| Compound | Symmetry | System | Functional | Remark | Result |
|---|---|---|---|---|---|
| m-HfO2 | - | substitutional niobium impurity at the hafnium site, N↑ − N↓ equivalent to 0 μB at q = +1 and 1 μB at q = 0 | DD-r²SCAN | - | ΔQ (+1/0) 1.37 amu^½ Å; ΔR_max between charge states +1 and 0 0.10 angstrom |
| 4H-SiC | P63mc | B on Si's site, on the hexagonal site of Si, net spin 1 μB at charge 0 and 0 μB at charge -1 | DFT (r2SCAN) | - | ΔQ (0/-1) 1.61 amu^½ Å; ΔR_max between charge states 0 and -1 0.33 angstrom |
| beta-Si3N4 | P63/m | Nb on Si's site, net spin 1 μB at charge 0 and 2 μB at charge -1 | DD-r²SCAN | - | ΔQ (0/-1) 1.89 amu^½ Å; ΔR_max between charge states 0 and -1 0.16 angstrom |
| GaN | - | gallium vacancy next to hydrogen at an interstitial site, N↑ − N↓ equivalent to 2 μB at q = 0 and 1 μB at q = -1 | HISS | the spin is unsure | ΔQ (0/-1) 1.89 amu^½ Å; ΔR_max between charge states 0 and -1 0.14 angstrom |